compound  symmetry  case  method  remark  result
BeCdSe2  Pmn2_1, no. 31  (1 0 0) facet, 11.7 Å film  HSE06  -  theoretical Eg (direct) 2.961 eV
HfRu2Si2  I4/mmm, no. 139  -  PBEsol  -  formation energy from the elements -0.76 eV/atom
Cd3ZnS3Se  Amm2, no. 38  neutral S on the Se site, 32-atom cell, from the pure elements  r2SCAN+SOC  doubtful: it includes the strain energy of another functional's geometry  E_f -0.28 eV
Ta3NbW4  Pmmm, no. 47  -  PET-MAD-S 1.6 (machine-learned potential)  -  formation energy from the elements -0.07 eV/atom